Simulation summary

ZnCdSeTe in Pmm2
functional: HSE06@PBE
calculated lowest direct bandgap: 1.355 eV